Computed values

Within the bands' velocities (r²SCAN, with PBEsol's spin-orbit correction), Zr5Sb3O in P63/mcm is found to have an unscreened free-carrier plasma energy (r2SCAN meta-GGA, any SOC correction included) of 2.25 eV. Within the bands' velocities (r²SCAN, with PBEsol's spin-orbit correction), TaWC in P3m1, #156 is found to have an unscreened free-carrier plasma energy (r2SCAN meta-GGA, any SOC correction included) of 5.74 eV. ordered Hf₀.₅Zr₀.₅Ir in Cmcm, #63 was studied in the bands' velocities (r²SCAN, with PBEsol's spin-orbit correction), where its unscreened free-carrier plasma energy (r2SCAN meta-GGA, any SOC correction included) equals 3.98 eV. hexagonal ditantalum nitride in P3̄1m, #162 was studied in the bands' velocities (r²SCAN, with PBEsol's spin-orbit correction), where its unscreened free-carrier plasma energy (r2SCAN meta-GGA, any SOC correction included) equals 3.88 eV. ordered Hf₀.₅Zr₂.₅Si₂ in P4/m, #83 was studied in the bands' velocities (r²SCAN, with PBEsol's spin-orbit correction), where its unscreened free-carrier plasma energy (r2SCAN meta-GGA, any SOC correction included) equals 3.37 eV. FeB-type hafnium monosilicide was studied in the bands' velocities (r²SCAN, with PBEsol's spin-orbit correction), where its unscreened free-carrier plasma energy (r2SCAN meta-GGA, any SOC correction included) equals 2.40 eV. Within the bands' velocities (r²SCAN, with PBEsol's spin-orbit correction), Au₄In₃Pb₃ in P3m1, #156 is found to have an unscreened free-carrier plasma energy (r2SCAN meta-GGA, any SOC correction included) of 4.69 eV. Within the bands' velocities (r²SCAN, with PBEsol's spin-orbit correction), Na3In2Sn in P21/m is found to have an unscreened free-carrier plasma energy (r2SCAN meta-GGA, any SOC correction included) of 3.04 eV. Rh₄Zn₃Sn in Im3̄m, #229 (spin-orbit: if heavy) was studied in the bands' velocities (r²SCAN, with PBEsol's spin-orbit correction), where its unscreened free-carrier plasma energy (r2SCAN meta-GGA, any SOC correction included) equals 5.38 eV. Within the bands' velocities (r²SCAN, with PBEsol's spin-orbit correction), NiIr₂ in Immm, #71 is found to have an unscreened free-carrier plasma energy (r2SCAN meta-GGA, any SOC correction included) of 5.76 eV. Hf₄WN₄ in I4/m, #87 was studied in the bands' velocities (r²SCAN, with PBEsol's spin-orbit correction), where its unscreened free-carrier plasma energy (r2SCAN meta-GGA, any SOC correction included) equals 3.45 eV. Within the bands' velocities (r²SCAN, with PBEsol's spin-orbit correction), InGaTe in P3m1, #156 is found to have an unscreened free-carrier plasma energy (r2SCAN meta-GGA, any SOC correction included) of 4.84 eV. YHfPt₆ in P4/mmm, #123 was studied in the bands' velocities (r²SCAN, with PBEsol's spin-orbit correction), where its unscreened free-carrier plasma energy (r2SCAN meta-GGA, any SOC correction included) equals 3.48 eV. HfTa₄Re₅ in P4/mmm, #123 was studied in the bands' velocities (r²SCAN, with PBEsol's spin-orbit correction), where its unscreened free-carrier plasma energy (r2SCAN meta-GGA, any SOC correction included) equals 4.39 eV. Sc5Bi4Se in I4/mmm was studied in the bands' velocities (r²SCAN, with PBEsol's spin-orbit correction), where its unscreened free-carrier plasma energy (r2SCAN meta-GGA, any SOC correction included) equals 2.46 eV. Within the bands' velocities (r²SCAN, with PBEsol's spin-orbit correction), Y₂IrGe in Amm2, #38 (spin-orbit: if heavy) is found to have an unscreened free-carrier plasma energy (r2SCAN meta-GGA, any SOC correction included) of 2.98 eV. BaAgInSn₂ in I4mm, #107 was studied in the bands' velocities (r²SCAN, with PBEsol's spin-orbit correction), where its unscreened free-carrier plasma energy (r2SCAN meta-GGA, any SOC correction included) equals 5.12 eV. orthorhombic platinum monogermanide (spin-orbit: if heavy) was studied in the bands' velocities (r²SCAN, with PBEsol's spin-orbit correction), where its unscreened free-carrier plasma energy (r2SCAN meta-GGA, any SOC correction included) equals 4.25 eV. Within the bands' velocities (r²SCAN, with PBEsol's spin-orbit correction), ScPtGe in Pnma is found to have an unscreened free-carrier plasma energy (r2SCAN meta-GGA, any SOC correction included) of 3.64 eV. Within the bands' velocities (r²SCAN, with PBEsol's spin-orbit correction), zirconium tin carbide MAX phase is found to have an unscreened free-carrier plasma energy (r2SCAN meta-GGA, any SOC correction included) of 4.86 eV. Within the bands' velocities (r²SCAN, with PBEsol's spin-orbit correction), La2SbO in P4/nmm is found to have an unscreened free-carrier plasma energy (r2SCAN meta-GGA, any SOC correction included) of 3.22 eV. Within the bands' velocities (r²SCAN, with PBEsol's spin-orbit correction), HfTaN in P4/nmm, #129 is found to have an unscreened free-carrier plasma energy (r2SCAN meta-GGA, any SOC correction included) of 4.80 eV. Hf₃Ni₄Ge₄ in Immm, #71 was studied in the bands' velocities (r²SCAN, with PBEsol's spin-orbit correction), where its unscreened free-carrier plasma energy (r2SCAN meta-GGA, any SOC correction included) equals 2.11 eV. Tl7Pb5 in Pmm2 was studied in the bands' velocities (r²SCAN, with PBEsol's spin-orbit correction), where its unscreened free-carrier plasma energy (r2SCAN meta-GGA, any SOC correction included) equals 5.24 eV. Within the bands' velocities (r²SCAN, with PBEsol's spin-orbit correction), LaPtCuSn₂ in P2₁/m, #11 is found to have an unscreened free-carrier plasma energy (r2SCAN meta-GGA, any SOC correction included) of 4.66 eV. Within the bands' velocities (r²SCAN, with PBEsol's spin-orbit correction), Sc3Te2S2 in R-3m (spin-orbit: if heavy) is found to have an unscreened free-carrier plasma energy (r2SCAN meta-GGA, any SOC correction included) of 2.48 eV.